First-principles data

Crystal, Case, Method, Remark, "F 1s BE (vs. E_vac of the adsorbate-free surface, one-point calibration to experiment) [eV]"
Si(100)-(2×1) with the dangling bond of every dimer atom saturated by one F, "F atom (in C5H2F6O2; bonded to C; F-C 1.34 Å; one of 3 alike) of reacted hexafluoroacetylacetone (enol) (inserted into a surface Si-Si bond), θ = 0.85 nm⁻²", HSE06 ΔSCF on r2SCAN+rVV10 geometries, "its lab check passed, but had no case like this; other products may be lower", 693.13
a-HfO2 with F coverage of 6.7 nm⁻², "F atom (bonded to Si) of intact adsorbed SiF4, θ = 0.84 nm⁻²", r2SCAN ΔSCF on r2SCAN+rVV10 geometries, "its lab check passed, but had no case like this; one small patch, and a learned potential made the glass; the surface is metastable, as it has a lower form; a bond of the surface opens", 692.08
"AlN(10-10), with one OH on each top Al and one H on each top N", "F atom (bonded to W; one of 5 alike) of intact adsorbed WF6, coverage 1.08 per nm²", r2SCAN ΔSCF on r2SCAN+rVV10 geometries, "its lab check passed, but had no case like this; the surface is metastable, as it has a lower form; partly dissociated, with a bond stretched by over 18%; at best metastable, as a reacted form is lower; a bond of the surface opens", 690.40
"hydroxylated wurtzite ZnO(0001), with 5.6 bridging OH per nm²", "F atom (bonded to B) of intact adsorbed BF3, coverage 0.92 per nm²", PBEsol ΔSCF on r2SCAN+rVV10 geometries, "its lab check passed, but had no case like this; the slab has an unscreened polarization field; the slab's own field lowers the top's lines by roughly 0.2 eV against the substrate's; a bond of the surface opens", 689.18